Computed values

| formula | space group | case | method | remark | result | experiment |
|---|---|---|---|---|---|---|
| cubic Hf3 N1 Zr1 | Pm-3m | - | MACE-MPA-0 (machine-learned potential) | - | G_VRH 59.21 GPa; E_VRH 156.2 GPa; C11 202.7 GPa; C12 114.0 GPa; C44 71.89 GPa; Poisson's ratio (Voigt–Reuss–Hill average) 0.319 | - |
| orthorhombic Ag1 S3 Sc1 Sn1 | Cmc21 | - | SevenNet-0+D3(BJ) (machine-learned potential) | doubtful | G_VRH 12.32 GPa; E_VRH 33.61 GPa; highest Gamma-point phonon wavenumber of the calculated cell 312.3 cm^-1; Poisson's ratio (Voigt–Reuss–Hill average) 0.364; polycrystalline longitudinal sound velocity 3.470 km s⁻¹; transverse sound velocity v_t of the polycrystalline aggregate 1.605 km s⁻¹ | - |
| tetragonal ordered Cd0.2Hg0.8Te | I-4m2 | - | Stillinger-Weber (force field) | - | G_VRH 15.44 GPa; E_VRH 41.31 GPa; C11 65.03 GPa; C12 27.50 GPa; C13 34.60 GPa; C33 57.84 GPa | Cd0.2Hg0.8Te (alloy, F-43m): Young's modulus 48.1 GPa (single crystal, (111) face, Bridgman-grown) |
| tetragonal K1 Rb1 Te1 | P4/nmm | - | PBEsol | - | G_VRH 6.54 GPa; E_VRH 16.85 GPa; C11 22.16 GPa; C12 5.14 GPa; C13 10.16 GPa | - |
| NaLi3Br4 | Pm-3m | - | r²SCAN | - | G_VRH 17.25 GPa; E_VRH 42.50 GPa; highest Gamma-point phonon wavenumber of the calculated cell 213.2 cm^-1; mixing energy relative to NaBr and LiBr in the Fm-3m structure 21.38 meV atom⁻¹; Poisson's ratio (Voigt–Reuss–Hill average) 0.232; polycrystalline longitudinal sound velocity 3.830 km s⁻¹ | - |
| Y2VAsO8 | I-4m2 | - | PBEsol | - | G_VRH 53.75 GPa; E_VRH 142.6 GPa; highest Gamma-point phonon wavenumber of the calculated cell 895.2 cm^-1; mixing energy relative to YVO4 and YAsO4 in the I41/amd structure -0.288 meV atom⁻¹; Poisson's ratio (Voigt–Reuss–Hill average) 0.327; polycrystalline longitudinal sound velocity 6.775 km s⁻¹ | - |
| Li2Ca2BrCl5 | P1 | - | SevenNet-0 (machine-learned potential) | - | G_VRH 8.95 GPa; E_VRH 22.87 GPa; highest Gamma-point phonon wavenumber of the calculated cell 277.6 cm^-1; mixing energy relative to LiCaCl3 and LiCaBr3 in the R3c structure 1.943 meV atom⁻¹; Poisson's ratio (Voigt–Reuss–Hill average) 0.277; polycrystalline longitudinal sound velocity 3.540 km s⁻¹ | - |
| trigonal Ge1 S5 Se1 Sn2 | P3m1 | - | MACE-MPA-0+D3(BJ) (machine-learned potential) | - | G_VRH 18.56 GPa; E_VRH 47.82 GPa; C11 121.6 GPa; C12 51.18 GPa; C13 12.78 GPa; C33 31.35 GPa | - |
| orthorhombic Co1 Ni5 | Cmmm | - | PET-OMat-S (machine-learned potential) | - | G_VRH 97.13 GPa; E_VRH 250.2 GPa; Poisson's ratio (Voigt–Reuss–Hill average) 0.288; polycrystalline longitudinal sound velocity 6.004 km s⁻¹; transverse sound velocity v_t of the polycrystalline aggregate 3.276 km s⁻¹; θ_D from the mean sound velocity 492.5 K | - |
| monoclinic Ba2 Ca1 O1 Si1 | C2/m | - | PET-OMAD-S (machine-learned potential) | - | G_VRH 27.21 GPa; E_VRH 67.25 GPa; highest Gamma-point phonon wavenumber of the calculated cell 332.0 cm^-1; mixing energy relative to Ca3SiO and Ba3SiO in the Imma structure 51.01 meV atom⁻¹; Poisson's ratio (Voigt–Reuss–Hill average) 0.236; polycrystalline longitudinal sound velocity 4.199 km s⁻¹ | - |
| tetragonal Au1 La1 O1 | P4/nmm | - | PBEsol | - | G_VRH 22.84 GPa; E_VRH 62.81 GPa; C11 128.1 GPa; C12 58.64 GPa; C13 63.97 GPa; C33 123.2 GPa | - |
| tetragonal Al3 Cu1 Fe2 | P4/mmm | - | PET-OMat-S (machine-learned potential) | - | G_VRH 83.45 GPa; E_VRH 210.6 GPa; C11 223.0 GPa; C12 120.9 GPa; C13 111.3 GPa; C33 197.5 GPa | - |
| MgNb2B6 | P6/mmm | - | PET-OMAD-S (machine-learned potential) | - | G_VRH 182.7 GPa; E_VRH 429.9 GPa; C11 511.0 GPa; C12 67.16 GPa; C13 130.2 GPa; C33 333.5 GPa | - |
| trigonal Ge1 Pb3 Sn2 | P3m1 | - | PET-OMat-S (machine-learned potential) | - | G_VRH 11.90 GPa; E_VRH 31.69 GPa; C11 50.33 GPa; C12 24.59 GPa; C13 19.67 GPa; C33 54.33 GPa | - |
| vacancy-ordered double perovskite Cs2PbCl6 | Fm-3m | - | PBEsol | - | G_VRH 5.86 GPa; E_VRH 14.94 GPa; C11 16.69 GPa; C12 8.13 GPa; C44 7.24 GPa | - |
| Sr3AsSb | Pmmn | - | SevenNet-0 (machine-learned potential) | - | G_VRH 12.74 GPa; E_VRH 33.19 GPa; Poisson's ratio (Voigt–Reuss–Hill average) 0.303; polycrystalline longitudinal sound velocity 3.269 km s⁻¹; transverse sound velocity v_t of the polycrystalline aggregate 1.739 km s⁻¹; θ_D from the mean sound velocity 174.8 K | - |
| orthorhombic Ba1 Ca2 O3 | Immm | - | LDA | - | G_VRH 56.66 GPa; E_VRH 144.2 GPa; Poisson's ratio (Voigt–Reuss–Hill average) 0.272; polycrystalline longitudinal sound velocity 6.165 km s⁻¹; transverse sound velocity v_t of the polycrystalline aggregate 3.449 km s⁻¹ | - |
| tetragonal Co2 P2 Ti1 V1 | P-4m2 | - | PET-OMat-S (machine-learned potential) | - | G_VRH 94.55 GPa; E_VRH 238.8 GPa; C11 301.4 GPa; C12 89.71 GPa; C13 113.2 GPa; C33 276.1 GPa | - |
| calcite-type scandium orthoborate | - | - | PBEsol | - | G_VRH 80.77 GPa; E_VRH 209.6 GPa; C11 339.6 GPa; C12 137.1 GPa; C13 113.4 GPa; C33 203.9 GPa | - |
| Ta3Nb4 | I4/mmm | - | PET-OMat-S (machine-learned potential) | - | G_VRH 14.22 GPa; E_VRH 41.54 GPa; C11 224.7 GPa; C12 151.2 GPa; C13 151.2 GPa; C33 224.5 GPa | - |
| rhombohedral Al2 B2 Ga1 Sb5 | R3m | - | PBEsol | - | G_VRH 35.91 GPa; E_VRH 90.73 GPa; C11 109.6 GPa; C12 37.84 GPa; C13 34.12 GPa; C33 147.3 GPa | - |
| Cu2AlGaO4 | P-3m1 | 1 + 1 superlattice | PBEsol | - | G_VRH 70.62 GPa; E_VRH 186.6 GPa; highest Gamma-point phonon wavenumber of the calculated cell 775.4 cm^-1; Poisson's ratio (Voigt–Reuss–Hill average) 0.321; polycrystalline longitudinal sound velocity 6.844 km s⁻¹; transverse sound velocity v_t of the polycrystalline aggregate 3.512 km s⁻¹ | - |
| cubic Ag7 Cu1 P4 | P-43m | - | PET-MAD-S 1.6 (machine-learned potential) | - | G_VRH 24.31 GPa; E_VRH 66.48 GPa; highest Gamma-point phonon wavenumber of the calculated cell 274.1 cm^-1; mixing energy relative to Cu2P and Ag2P in the Fm-3m structure 23.55 meV atom⁻¹; Poisson's ratio (Voigt–Reuss–Hill average) 0.367; polycrystalline longitudinal sound velocity 3.997 km s⁻¹ | - |
| TaWAl | Fmm2 | - | MACE-MPA-0 (machine-learned potential) | - | G_VRH 77.52 GPa; E_VRH 204.8 GPa; Poisson's ratio (Voigt–Reuss–Hill average) 0.321; polycrystalline longitudinal sound velocity 4.686 km s⁻¹; transverse sound velocity v_t of the polycrystalline aggregate 2.406 km s⁻¹; θ_D from the mean sound velocity 317.1 K | - |
| triclinic S1 Sc1 Se3 Tl1 Zn1 | P1 | - | SevenNet-l3i5 (machine-learned potential) | - | G_VRH 9.05 GPa; E_VRH 23.80 GPa; Poisson's ratio (Voigt–Reuss–Hill average) 0.316; polycrystalline longitudinal sound velocity 2.628 km s⁻¹; transverse sound velocity v_t of the polycrystalline aggregate 1.364 km s⁻¹; θ_D from the mean sound velocity 148.8 K | - |
| rhombohedral Cd1 Pb2 S5 Sn2 | R-3m | - | PET-OMat-S (machine-learned potential) | - | G_VRH 8.88 GPa; E_VRH 25.29 GPa; C11 68.22 GPa; C12 52.60 GPa; C13 44.01 GPa; C33 80.01 GPa | - |
| Sr2LuBiO6 | C2/m | - | PBEsol | - | G_VRH 65.04 GPa; E_VRH 167.5 GPa; Poisson's ratio (Voigt–Reuss–Hill average) 0.287; polycrystalline longitudinal sound velocity 5.378 km s⁻¹; transverse sound velocity v_t of the polycrystalline aggregate 2.937 km s⁻¹ | - |
| Li4OBrI | I4mm | - | SevenNet-l3i5 (machine-learned potential) | doubtful: it relaxed to a cell whose proportions differ from the given one's by over 8% | G_VRH 8.79 GPa; E_VRH 20.98 GPa; C11 60.29 GPa; C12 16.16 GPa; C13 6.39 GPa; C33 3.04 GPa | - |
| Heusler LiIrGa2 | - | - | PET-OMAD-S (machine-learned potential) | - | G_VRH 33.90 GPa; E_VRH 93.43 GPa; C11 137.6 GPa; C12 122.8 GPa; C44 81.02 GPa; Poisson's ratio (Voigt–Reuss–Hill average) 0.378 | - |
| rhombohedral Al2 Ga3 P4 Sb1 | R3m | - | GFN1-xTB (tight binding) | - | G_VRH 26.42 GPa; E_VRH 70.00 GPa; C11 103.9 GPa; C12 58.09 GPa; C13 36.49 GPa; C33 129.8 GPa | - |
| tetragonal As4 Mg1 Sn2 Zn1 | I-4 | - | PET-OMat-S (machine-learned potential) | - | G_VRH 24.04 GPa; E_VRH 62.06 GPa; C11 68.40 GPa; C12 38.95 GPa; C13 39.47 GPa; C33 72.21 GPa | - |
| cubic Hf1 Ir1 Nb1 Ta1 | F-43m | - | SevenNet-l3i5 (machine-learned potential) | - | G_VRH 33.75 GPa; E_VRH 96.11 GPa; C11 250.8 GPa; C12 190.7 GPa; C44 36.45 GPa; Poisson's ratio (Voigt–Reuss–Hill average) 0.424 | - |